Task: estimate the r2SCAN+rVV10 result for a surface Si atom (bonded to H and 2 Si, and to Sn of the adsorbate; level with the adsorbate-free surface's top heavy atom) beside reacted SnCl4 (split into Cl3Sn (on Si) and Cl (on Si)) on silicon (100) surface in the 2×1 reconstruction with one hydrogen atom bonded to each dimer atom (coverage 0.85 per nm²) (remark: other products may be lower).
Answer: d_Si-H 1.50 Å, Si–Si bond length 2.35 Å and surface–adsorbate Si–Sn bond length 2.58 Å

Task: estimate the r2SCAN+rVV10 result for a Si atom (in Cl2HSi; bonded to H and 2 Cl, and to O of the surface) of the adsorbed product of the step O-H* + SiHCl3 → O-SiHCl2* + HCl on OH-terminated amorphous SiO2 (4.1 OH nm⁻²) (coverage 0.69 per nm²) (remark: one small patch, and a learned potential made the glass; the surface is metastable, as it has a lower form; the product may have lower forms).
Answer: d_Si-H 1.46 Å, minimum Si–Cl bond length 2.03 Å, longest Si–Cl bond 2.06 Å, Si(adsorbate)-O(surface) bond distance 1.60 Å and height above the topmost non-hydrogen atom of the adsorbate-free surface 0.6 Å